Calculated properties

At the r2SCAN level, the 193Ir nuclear gamma resonance (NGR) spectrum of magnesium iridium germanide (MgIrGe2) (Cmcm, #63) shows a quadrupole splitting ΔE_Q of Ir of -1.04 mm/s, a V_zz(Ir) of -6.57 ×10²¹ V/m² and an EFG asymmetry (Ir) of 0.41. According to r2SCAN, the 197Au nuclear gamma resonance (NGR) spectrum of intermetallic Sr2AuGa (P21/m, #11) has a quadrupole splitting ΔE_Q of Au of -4.02 mm/s, a V_zz(Au) of -37.3 ×10²¹ V/m² and an EFG asymmetry (Au) of 0.33. According to r2SCAN, the 193Ir Mössbauer spectrum of Y3RhIr2Ga2Sn (Amm2) has a quadrupole splitting ΔE_Q of Ir of 5.04 mm/s, a V_zz(Ir) of 32.5 ×10²¹ V/m² and an EFG asymmetry (Ir) of 0.19. According to r2SCAN, the 197Au nuclear gamma resonance (NGR) spectrum of intermetallic La2Cu3AuAl4 (P-4m2, #115) has a quadrupole splitting ΔE_Q of Au of -1.29 mm/s, a V_zz(Au) of -12.2 ×10²¹ V/m² and an EFG asymmetry (Au) of 0.00.